Compound & Space group & Case & Functional & Seebeck coefficient at 300 K and a hole concentration of 10¹⁹ cm⁻³ in the constant relaxation time approximation [uV/K] & Hole conductivity effective mass at 300 K and a carrier concentration of 10¹⁹ cm⁻³ [m_e] & Nv*K* for 10¹⁹ holes/cm³ at T = 300 K & Power factor S²σ at optimal hole doping at 300 K for a relaxation time of 10 fs [μW/(cm K²)] & p-type PF_max (best axis, 300 K, τ = 10 fs) [μW/(cm K²)] & p-type power factor anisotropy at 300 K (best-axis peak over worst-axis value at the same doping) \\
\hline
BaAgTeCl & P4/nmm & temperature: 300, bands: hse06, doping: 19 & Boltzmann transport at a constant relaxation time (r²SCAN's bands fitted to HSE06's, with spin-orbit coupling) & 294 & 0.74 & 1.5 & 6.1 & 8.3 & 4.2 \\
sulvanite-type Cu3TaSe4 & - & temperature: 300, bands: hse06, doping: 19 & Boltzmann transport at a constant relaxation time (r²SCAN's bands fitted to HSE06's, without spin-orbit coupling) & 384 & 0.78 & 4.1 & 16.3 & 16.3 & 1.0 \\
ordered Mg0.5Hg0.5O & R-3m, No. 166 & temperature: 300, bands: hse06, doping: 19 & Boltzmann transport at a constant relaxation time (r²SCAN's bands fitted to HSE06's, with spin-orbit coupling) & 433 & 2.13 & 1.6 & 17.2 & 26.5 & 2.1 \\